Calculations on Heusler Pd2HfSn (Fm-3m) with a learned potential, on slabs that it relaxed and DFT didn't yield a ⟨γ⟩_Wulff (MLIP-relaxed slabs, not DFT-relaxed) of 1.79 J m⁻², a relative area of the predominant {hkl} family on the equilibrium crystal shape (ECS), from MLIP-optimized slabs without DFT reoptimization of 38 %, a flatness of the Wulff construction from slabs optimized with a machine-learned interatomic potential and not with DFT of 1, a Wulff shape elongation (MLIP-relaxed slabs, no DFT relaxation) of 1 and a Wulff particle sphericity Ψ (surface slabs relaxed by a machine-learning force field, not DFT) of 0.97. With r2SCAN, we obtain for MoFe3B4 (Pmmn) a cell volume per atom of 8.7 Å³ per atom. With HSE06, we obtain for LiReN2 (P6_3/mmc) a computed direct band gap of 2.98 eV, a bandgap calculated with spin–orbit coupling (SOC) of 0.78 eV, a crystal density of 10.16 g/cm³ and an energy above the convex hull of competing phases of -192 meV atom⁻¹. With r2SCAN, we obtain for YIr2O6 (P-31m) a formation energy of -1.66 eV atom⁻¹. Experiment gives ZnSiP2 (I-42d) a formation enthalpy of -123.9 kJ/mol. With r2SCAN, we obtain for ZnSiP2 (Pna2_1) a formation energy of -0.40 eV atom⁻¹. Calculations on MgIn2GeN4 (I-42m) with HSE06 yield a computed electronic band gap of 1.95 eV. Calculations on KNaCuNbOTe3 (P2_1/c) with r2SCAN yield a net magnetic moment μ of 0.00 Bohr magnetons per atom. With r2SCAN, we obtain for Zr8O3N2 (C2/m) a formation energy of -1.93 eV atom⁻¹. Calculations on ordered Li2Hf0.5Zr0.5O3 (C2) with HSE06 yield a computed direct band gap of 5.83 eV, a bandgap calculated with spin–orbit coupling (SOC) of 5.79 eV, a crystal density of 5.42 g/cm³ and an energy above the convex hull of competing phases of 7 meV atom⁻¹. Calculations on ZrMo3O8 (P-3m1) with r2SCAN yield a formation energy of -2.47 eV atom⁻¹. With HSE06, we obtain for Pr7Hf3H3Se15 (P6_3/m) (remark: 4f levels left out) a computed direct band gap of 0.73 eV. With HSEsol, we obtain for K24Bi7AuCl48 (P-1) a cell volume per atom of 31.0 Å³ per atom. Calculations on a Rb2CdCl4(2 1 1) slab (I4/mmm) with r2SCAN+rVV10 yield a specific surface energy of 0.29 J m⁻². Calculations on Sc2Te3 (C2/c) with GW (G0W0@r2SCAN) yield a computed electronic band gap of 0.99 eV. Calculations on a LuAgI4(1 0 0) slab (P2/c) with r2SCAN (remark: may be polar) yield a specific surface energy of 0.22 J m⁻². With r2SCAN+rVV10, we obtain for CuZn5S5Br (Pmc21) a net magnetic moment μ of 0.00 Bohr magnetons per atom. Calculations on a KNb8O14(1 1 0) slab (Pbam) with the study of adsorption in HSE06 (starting from r2SCAN's structures) yield an adsorption energy E_ads of CO calculated with the HSE06 hybrid functional of -0.90 eV. With r2SCAN, we obtain for TlAgThS3 (Cmcm) a net magnetic moment μ of 0.00 Bohr magnetons per atom. With r2SCAN+U, we obtain for Cr3SbO6 (P2/c) a B0 of 145 GPa. Calculations on Li3MgCd2Te3Br3 (Pmn2_1) with evGW0 from r2SCAN yield an evGW0 direct band gap of 2.98 eV. Calculations on Ta2B2Bi (Pmmn) with r2SCAN yield a formation energy of -0.49 eV atom⁻¹. Calculations on In4Ga2O9 (Cmcm) with r2SCAN yield a net magnetic moment μ of 0.00 Bohr magnetons per atom. Calculations on CsSrMnCrN4 (Pbcm) with PBEsol yield a formation energy of -0.69 eV atom⁻¹. With HSE06, as a correction to r2SCAN, we obtain for a Hf2ZrO6(0 0 1) slab (P2_1/c) (against: InP) a HSE06 depth of the valence band maximum below the vacuum level of 8.30 eV and an E_vac − EC (HSE06) of 2.91 eV. Measurements on CdSiP2 (I-42d) find a band gap of 2.2 eV. Calculations on CdSiP2 (Pna2_1) with HSE06 yield a computed electronic band gap of 2.31 eV. Calculations on MgSbF5 (P2_1/c) with r2SCAN yield a net magnetic moment μ of 0.00 Bohr magnetons per atom. Calculations on a La2W2O9(1 0 0) slab (P-1) with r2SCAN yield an Ead of H2O on a metal(loid) cation of -0.93 eV, an Ead of NH3 on a metal(loid) cation of -0.96 eV and an E_ads(H2O) − E_ads(NH3) on a metal or metalloid ion of 0.03 eV. Calculations on Bi8Mo7Se14S12 (P3) with r2SCAN+rVV10 yield a cell volume per atom of 24.8 Å³ per atom. Calculations on Bi2Si2O7 (C2/m) with B3LYP yield a computed electronic band gap of 3.86 eV. Calculations on Hf3Pt4 (R-3) with r2SCAN yield a computed electronic band gap of 0.00 eV. With r2SCAN+rVV10, we obtain for an AgI(20-21) slab (P-3m1) a specific surface energy of 0.23 J m⁻². With r2SCAN, we obtain for SrPd5P3 (Cmcm) a net magnetic moment μ of 0.00 Bohr magnetons per atom.